First-principles data

With HSE06, we obtain for a (100) slab of Mn2Pt5Zn (approx. thickness: 8 Å, orientation: {110} (parent cubic basis), substitution: Cr for outermost Mn) a theoretical band gap of 0.00 eV.

Calculations on the (110) surface of tetragonal Ta2NbRu2Cu (space group P4mm, tetragonal) (6.4 Å thick layer) with r2SCAN+SOC yield a theoretical band gap of 0.00 eV.

Calculations on the (001) surface of monoclinic HfZrCoAs (space group P21/m, monoclinic) (14.0 Å thick layer) with HSE06 yield a theoretical band gap of 0.00 eV.

With HSEsol, we obtain for hexagonal Fe6SiGe2 (space group P-62m, hexagonal) a theoretical band gap of 0.00 eV.

With PBEsol, we obtain for monoclinic Cd2SnPbAs2Sb2 (space group C2, monoclinic) a theoretical band gap of 0.00 eV.

Calculations on tetragonal ordered YOBr0.5I0.5 (space group P4mm, tetragonal) with HSE12 yield a theoretical band gap of 4.82 eV.

Calculations on a 2D slab of monoclinic ordered GaSe0.75S0.25 (space group C2/m, monoclinic) (3 monolayers) with HSE06+D3(BJ) yield a theoretical band gap of 2.31 eV.

Calculations on trigonal CaGeSeO6 (space group P312, trigonal) with LDA yield a theoretical band gap of 2.89 eV.

With HSE06, we obtain for orthorhombic Y6RuRh5 (space group Cmmm, orthorhombic) a theoretical band gap of 0.00 eV.

With HSE06, we obtain for the (10-10) surface of hexagonal Sc2TiZn6 (space group P6/mmm, hexagonal) (19.2 Å thick layer) a theoretical band gap of 0.00 eV.

Calculations on the (100) surface of orthorhombic YB2C (space group Pbam, orthorhombic) (10.0 Å thick layer) with MS-B86bl yield a theoretical band gap of 0.00 eV.

With HSE06, we obtain for monoclinic ordered Cd0.25Zn0.75Se0.125S0.125Te0.75 (space group Cm, monoclinic) a theoretical band gap of 1.69 eV.

Calculations on cubic Cd4Au4In3Sn (space group P-43m, cubic) with PBEsol yield a theoretical band gap of 0.00 eV.

Calculations on the (010) surface of monoclinic Ge3Se4 (space group C2/m, monoclinic) (7.4 Å thick layer) with HSE06 yield a theoretical band gap of 0.90 eV.

Calculations on triclinic InGa2As2Sb (space group P1, triclinic) with HSE06 yield a theoretical band gap of 0.63 eV.

Calculations on the (110) surface of orthorhombic TiPdSi (space group Pnma, orthorhombic) (8.0 Å thick layer) with r2SCAN+D3(BJ) yield a theoretical band gap of 0.00 eV.

Calculations on the (110) surface of VWSn (space group I4/mmm) (4.5 Å film) with HSE06 yield a theoretical band gap of 0.00 eV.

With sX-LDA, we obtain for the (10-10) surface of rhombohedral KYTe2 (space group R-3m, rhombohedral) (7.7 Å thick layer) a theoretical band gap of 0.69 eV.

With HSE06, we obtain for the (110) surface of tetragonal WIr2Al (space group P4/mmm, tetragonal) (8.0 Å thick layer) a theoretical band gap of 0.00 eV.

Calculations on rhombohedral Ca2MnI6 (space group R-3, rhombohedral) with rVV10 yield a theoretical band gap of 1.78 eV.

Calculations on the (11-20) surface of hexagonal MnIr3 (space group P-6m2, hexagonal) (8.0 Å thick layer) with PBEsol (remark: doubtful) yield a theoretical band gap of 0.00 eV.

With HSE06, we obtain for the (110) surface of cubic LaAgZn2 (space group Fm-3m, cubic) (9.7 Å thick layer) a theoretical band gap of 0.00 eV.

Calculations on monoclinic CuAgHgSiS4 (space group Pc, monoclinic) with r2SCANh yield a theoretical band gap of 1.48 eV.

With BEEF-vdW, we obtain for the (110) surface of orthorhombic nickel germanide (space group Pnma, orthorhombic) (4.3 Å thick layer) a theoretical band gap of 0.00 eV.